Compound & Symmetry & Theory & Magnetization M [μ_B/atom] \\
\hline
TiTa2C3 & P-3m1 & DFT (r2SCAN) & 0.00 \\